Calculated properties

monoclinic CrMn$_2$Se$_3$ (space group C2/m) by MACE-MPA-0 (machine-learned potential) → lowest zone-center optical phonon frequency (negative if imaginary) 51.51 cm⁻¹
NiAs-type baria (space group P6$_3$/mmc), +1% biaxial strain in the (0001) plane by r2SCAN → lowest zone-center optical phonon frequency (negative if imaginary) 76.83 cm⁻¹, average electronic part of the relative permittivity 4.157, directionally averaged long-wavelength refractive index 2.039, n$_e$ − n$_o$ 0.038; vs experiment: unstrained BaO (Fm-3m): electronic permittivity = 4 (square of refractive index), refractive index = 1.98 (at 589 nm, made by fusion)